Simulation summary

At the r²SCAN level, the (10-11) rhombohedral Sr3NaSbO6 surface (space group #167) (a half layer of NaSr termination above O) shows a γ_surf of 1.45 J/m^2.